According to scalar-relativistic r²SCAN, a neutral Cu atom interacting with a neutral Sb atom in vacuum (lowest electronic state found, relative to the separate atoms) (remark: not checked against measurements) has a pair interaction energy at an interatomic distance of 0.7 Å of 681.8 eV, a pair interaction energy at an interatomic distance of 0.8 Å of 418.2 eV, a pair interaction energy at an interatomic distance of 0.9 Å of 261.6 eV, a pair interaction energy at an interatomic distance of 1 Å of 161.8 eV, a pair interaction energy at an interatomic distance of 1.1 Å of 99.69 eV and a pair interaction energy at an interatomic distance of 1.2 Å of 62.04 eV.

According to rev-vdW-DF2, atomic H adsorbed on Mo(321) precovered with 5.4 C per nm² (1.11 nm² cell) (remark: this method missed its lab check on clean surfaces; the surface itself rearranges; the layer rearranges into a lower form than its reference; the layer has a lower arrangement that the search missed) has a formation energy with H₂(g) as the reference state of -0.99 eV and a coverage-induced change in adsorption energy from the clean surface (positive if weaker) of -0.23 eV.

According to r2SCAN, an O atom (bonded to 3 In; 3.96 Å from the defect) at an O vacancy holding one H (charge -1; as H on metal; the missing O was bonded to 4 In; nearest metals In at 1.8 Å, In at 2.0 Å, In at 2.6 Å, In at 2.8 Å and In at 3.4 Å) in amorphous InGaZnO_x (In/Ga/Zn molar ratio 4/1/1) (remark: not checked against measurements; a learned potential made the glass; it may ionize in a larger cell; metals trap two of the electrons, and in HSE06 such forms are almost never as stable as charge +1; without the cell's charged background, about 0.2 eV higher per unit of positive charge; with the core hole its sign may differ) has an initial-state O 1s core-level binding energy shift relative to the O average in the defect-free film of 0.09 eV and an initial-state contribution to the O 1s binding energy shift, referenced to the same atom with no defect present of 0.29 eV.

At the HSE06 on r²SCAN geometries level, an O atom (bonded to 1 In and 4 Zn; to 1 In and 3 Zn without the defect; 3.08 Å from the defect) at an O vacancy holding one H (charge +1; as H on metal; the missing O was bonded to 2 In and 2 Zn; nearest metals In at 2.1 Å, Zn at 2.2 Å, In at 2.5 Å, Zn at 2.7 Å and Zn at 2.7 Å) in In-Zn-O in the amorphous phase (In:Zn at. ratio 1:3) (remark: such values missed their lab check; a learned potential made the glass) shows a ¹⁷O QCC (C_Q) of -2.70 MHz.

According to r²SCAN + Landauer transport, S substituting for Si at the (131) twin boundary in C54 TiSi₂ (1.37 solute atoms per nm², with a the shortest axis and c the longest) (remark: this method missed its lab check on pure metals' clean boundaries; may not be converged) has a change in specific resistance relative to the clean grain boundary of 0.22 fΩ m², a specific resistance of 2.16 fΩ m², an average electron reflection coefficient of 57.4 % and a specific Landauer conductance (per unit area) of 0.2659 ×10¹⁵ S/m².

According to HSE06 on r²SCAN geometries, a hydroxyl's O at interstitial H (charge -1; with two electrons trapped on metals) in amorphous In-Ga-Zn oxide (In:Ga:Zn = 5:1:3) (remark: such values missed their lab check; a learned potential made the glass; most sites may ionize in a larger cell; some sites aren't minima in HSE06; most sites include a lasting rearrangement of the glass; most sites are probably less stable than at charge +1) has a mean absolute nuclear quadrupole coupling constant C_Q of oxygen-17 across 16 sites of 4.63 MHz, a min abs(C_Q) of ¹⁷O over 16 sites of 1.78 MHz, a greatest magnitude of C_Q = e²qQ/h for ¹⁷O among 16 sites of 6.46 MHz, a 1σ width of the distribution of oxygen-17 quadrupolar coupling (C_Q) magnitudes over 16 sites of 1.11 MHz, a site-averaged magnitude of C_Q for ¹⁷O coordinated to 2 In and 1 Zn (6 sites) of 4.46 MHz and a size of the quadrupole coupling C_Q of ¹⁷O (mean over the 3 sites where it's bonded to 3 In) of 4.74 MHz.

At the ωB97M-V/SMD//B3LYP-D4 level, the first intermediate in the aqueous cleavage of the Hf-N bond of Hf(OH)3-NH2 (a cluster model of the oxidised surface of a nitride of Hf) by H2O2 (keeping its O-O bond) (3 further explicit waters, etchant at 1 mol/L, a path on which the metal first binds the new group; at this point: with the bond whole and a new group other than water on the metal) shows a Wiberg bond order (WBO) of the hafnium–nitrogen bond to the leaving group of 0.33, a q_IAO(central Hf) of 1.71 e and an IAO charge q(N) of the leaving atom of -0.80 e.

According to rev-vdW-DF2//r²SCAN+rVV10, Hf(OMe)4 adsorbed on dried amorphous SiO2, with strained, exposed Si and 1.4 free OH per nm² (coverage 0.69 per nm², intact) (remark: the same calculation in r2SCAN+rVV10 missed its lab check; one small patch, and a learned potential made the glass; counts from the monomer, though the vapour can be largely dimers; the surface is metastable, as it has a lower form; at best metastable, as a reacted form is lower in r2SCAN+rVV10) has an energy of adsorption, negative when adsorption is favorable of -2.70 eV.